HISS predicts that hafnium-site osmium (Os_Hf) in monoclinic HfO2 (space group P2_1/c, monoclinic) (net spin 1 μB at charge -1 and 0 μB at charge -2) (remark: this method missed its lab check) has a (2−/−) level relative to the valence band maximum of 5.40 eV and a (2−/−) level's depth below the conduction band minimum of 1.18 eV.

ωB97M-V//r2SCAN+rVV10 gives atomic N adsorbed on Si0.5Ge0.5(100)-(2×1), with one H on each dimer atom (coverage 0.82 per nm²) (remark: not checked against measurements; one random arrangement of the alloy; at best metastable, as a reacted form is lower in r2SCAN+rVV10; a bond of the surface opens) a ΔE_ads (negative means binding) of -4.03 eV and a binding energy relative to ½ N2 (negative = more stable than ½ N2) of 0.98 eV.

LAK on r2SCAN geometries gives an O atom (bonded to 4 Zn; 3.59 Å from the defect) at an O vacancy (charge 0; the missing O was bonded to 1 Ga and 2 Zn; nearest metals Ga at 1.4 Å, Zn at 1.6 Å, Zn at 2.2 Å, Ga at 3.1 Å and Ga at 3.5 Å) in a-Ga-Zn-O (cation ratio Ga:Zn = 1:1) (remark: such values missed their lab check; a learned potential made the glass) a ¹⁷O quadrupolar coupling constant C_Q of -2.39 MHz.

r2SCAN with HSE06 band edges gives zirconium-site boron (B_Zr) in tetragonal ZrO2 (remark: a further charge may be stable; this method missed its lab check) a most positive stable charge state of 3 e and a lowest stable charge state of -1 e.

binary-encounter-Bethe (BEB) theory on Hartree-Fock orbitals with an ωB97M-V threshold predicts that gaseous PHMe2 (name: dimethylphosphine) (remark: not checked against measurements) has a Maxwellian EII rate coefficient at kT_e = 2 eV of 3.6e-16 m³/s, a Maxwellian EII rate coefficient at kT_e = 3 eV of 2.5e-15 m³/s, a Maxwellian EII rate coefficient at kT_e = 5 eV of 1.5e-14 m³/s and a Maxwellian EII rate coefficient at kT_e = 10 eV of 7.3e-14 m³/s.

DFT-LDA predicts that wurtzite AlN with 8.33% Be and 8.33% Zr on the cation sublattice (stress-free, one quasi-random Al40Be4Zr4N48 cell, single domain) (remark: the same calculation in r2SCAN+rVV10 missed its lab check) has a piezoelectric strain constant d33 of 11.0 pm/V, a piezoelectric strain constant d31 of -4.2 pm/V, a piezoelectric strain constant d15 of -3.3 pm/V and a thin-film piezoelectric coefficient d33,f along c, substrate-clamped of 7.44 pm/V.

r2SCAN on r2SCAN+rVV10 geometries gives a C atom (bonded to 3 H and O) of intact adsorbed MeOH on Ru(0001), with a quarter layer of O in hcp hollows (2×2) (coverage 0.99 per nm²) a Bader effective charge of carbon in the ground state of 0.44 e, a Bader charge of C with the core hole (hole charge included) of -0.65 e and a number of electrons gained by the adsorbate on core-hole formation from Bader analysis, which overestimates the charge transfer of 0.34.

HSE06 on r2SCAN+rVV10 geometries gives indium and tantalum co-doped HfO2, monoclinic P21/c polymorph, 3.12% and 3.12% of cation sites respectively (stress-free, one quasi-random Hf30InTaO64 cell) (remark: not checked against measurements) a computed bandgap energy (counting any defect levels) of 5.26 eV.

r2SCAN + transition-state theory with r2SCAN vibrations gives Ti–Si vacancy pair in TiSi2 (space group Cmcm, orthorhombic) (remark: this method missed its lab check on diffusion in compounds; a lower path may exist) a lg D of the migrating defect in the [010] direction (b axis), D in cm² s⁻¹, 300 °C of -27.4.

r2SCAN+rVV10 gives the reaction H2S(g) → S(surface) + H2(g) on initially bare Ni(111), after adsorbing 4.8 S per nm² (0.62 nm² cell) (remark: this method missed its lab check) a mean ΔE_rxn from zero up to this coverage of -2.08 eV.

RPBE//rev-vdW-DF2 predicts that C49 ZrSi2 has a ΔfH at T = 298 K within the harmonic approximation of -0.635 eV per atom.

r2SCAN meta-GGA gives a Zn atom (bonded to 4 O; 3.98 Å from the defect) at an O vacancy holding one H (charge -1; as H on metal; the missing O was bonded to 2 Ga and 1 Zn; nearest metals Ga at 1.8 Å, Ga at 1.9 Å, Zn at 2.4 Å, Zn at 3.1 Å and Zn at 3.3 Å) in low-density amorphous InGaZnO4 (5.24 g/cm³) (remark: such values missed their lab check; a learned potential made the glass; metals trap two of the electrons, and in HSE06 such forms are almost never as stable as charge +1) a C_Q(⁶⁷Zn) of -15.7 MHz and an asymmetry parameter η of the electric field gradient tensor of 0.31.